According to r²SCAN, nitrogen substituting for oxygen near the interface of amorphous HfO2 on amorphous InGaZn4O7 (a-HfO2 side, 0.7 Å from interface 2, site with 3 Hf nearest neighbors) (remark: one site in one model; one charge is only metastable; the defect moves or rebonds away from this site; includes a wider rearrangement of the stack; not converged with the cell's size; its depth differs with its charge; the same calculation in HSE06 missed its lab check) has an ε(+4/+3) − E_VBM, a-InGaZn4O7 of 1.75 eV. According to r²SCAN, C on O's site with added H near the interface of amorphous Al2O3 on amorphous InGaZn4O7 (0.3 Å into the amorphous Al2O3 from interface 1) (remark: one site in one model; a metastable level in HSE06; the passivant doesn't stay bonded at the defect; includes a wider rearrangement of the stack; an unsure charge correction; the same calculation in HSE06 missed its lab check) has an ε(+6/+5) − E_VBM, a-InGaZn4O7 of 1.00 eV.